DFT results

ferroelectric Pca21-phase Hf0.25Zr0.75O2 with uncompensated V_O (6.25% of O sites), zero external stress, random alloy modelled by one Zr24Hf8O60 SQS | r2SCAN+rVV10 | volume per cation 33.47 Å^3 | mean polar off-site displacement of the anion sublattice from fluorite 0.308 Å
ZrO2 in the antipolar Pbca phase with V substituting on 12.5% of cation sites and cation vacancies on 3.12% of cation sites compensating the charge, zero external stress, random alloy modelled by one Zr27V4O64 SQS | r2SCAN+rVV10 | volume per cation 33.05 Å^3
wurtzite GaN with Sc on 16.7% of the cation sites, (0001) film at +2% biaxial strain, one quasi-random Ga40Sc8N48 cell | r2SCAN+rVV10 | volume per cation 24.12 Å^3 | c/a axial ratio 1.551 | ⟨u⟩ 0.3874 | half the trace of the in-plane stress tensor (tensile positive) 6.9 GPa
polar orthorhombic HfO2 (space group Pca2_1) with 6.25% of the cations replaced by Y and 6.25% by Ta, fully relaxed, one Hf28Y2Ta2O64 SQS, lowest unconstrained polarization switching pathway found for 32 f.u. | r2SCAN+rVV10 | volume per cation at the transition state 33.06 Å^3 | calculated Eg (at the transition state) 4.2 eV
HfO2:Er (6.25 cat%) in the monoclinic P21/c phase with compensating V_O on 1.56% of sites, coherent with the (111) plane of the polar phase at +2% biaxial strain, in its own most stable orientation, one SQS supercell (Hf30Er2O63) | r2SCAN+rVV10 | volume per cation 33.53 Å^3 | half the trace of the in-plane stress tensor (tensile positive) -3.1 GPa
(Zn, Ta)-codoped AlN in the rocksalt structure (4.17% and 2.08% of cation sites, respectively), zero external stress, random alloy modelled by one Al45Zn2TaN48 SQS | r2SCAN+rVV10 | volume per cation 16.73 Å^3
polar Pca2₁ HfO2 containing Mg on 3.12% of cation sites together with compensating O-site vacancies on 1.56% of O sites, (111) film, -2% biaxial strain, Hf31MgO63 SQS cell, homogeneous polarization switching via the tetragonal phase | r2SCAN+rVV10 | volume per cation at the transition state 32.83 Å^3 | calculated Eg (at the transition state) 4.5 eV
Y,Si-codoped polar orthorhombic (Pca2_1) ZrO2 with Y on 6.25% and Si on 3.12% of the cation sites and compensating vacancies on 1.56% of the O sites, unstressed, one Zr29Y2SiO63 SQS, uniform polarization inversion, SA-type oxygen displacement across the cation planes, Pbcm structure on the path | r2SCAN+rVV10 | volume per cation at the transition state 33.25 Å^3 | calculated Eg (at the transition state) 3.9 eV